When the (011) La8Ta6SiTeO32 surface [P1, triclinic] is calculated with r2SCAN meta-GGA (remark: may be polar), the γ_surf is 1.1 J/m^2.

When the (001) surface of Cu2NiAl [I4/mmm] (no spin) is calculated with DFT (PBEsol), the γ_surf is 1.8 J/m^2.

We ran r2SCAN+rVV10 on the (0001) TlIn7N8 surface [P3m1, trigonal] and found that its γ_surf is 1.9 J/m^2.

We ran r2SCAN meta-GGA on the (2-1-12) Y6Zr3NbSn6 surface [P312, trigonal] and found that its γ_surf is 1.3 J/m^2.

We ran r2SCAN meta-GGA on the (101) surface of Sc3WRe5 [Imma] and found that its γ_surf is 2.8 J/m^2.

When the (131) Gd3AlS6 surface [Cmc2_1, orthorhombic] is calculated with r2SCAN meta-GGA, the γ_surf is 0.7 J/m^2.

We ran r2SCAN+rVV10 on the (110) Cu2HfI6 surface [P2_1/c, monoclinic] and found that its γ_surf is 0.2 J/m^2.

When the (0001) surface of Rb2In4Se7 [P31c] is calculated with r2SCAN+rVV10, the γ_surf is 0.2 J/m^2.

We ran r2SCAN meta-GGA on the (001) Mn10RhPd33I2 surface [Amm2, orthorhombic] and found that its γ_surf is 0.1 J/m^2.

When the (111) surface of KNa2Sb [Fm-3m] is calculated with r2SCAN+rVV10, the γ_surf is 0.4 J/m^2.

We ran r2SCAN+rVV10 on the (10-10) C14 PrOs2 surface and found that its γ_surf is 2.0 J/m^2.

We ran DFT (PBEsol) on the (0001) LaB2C surface [R-3m, rhombohedral] and found that its γ_surf is 1.5 J/m^2.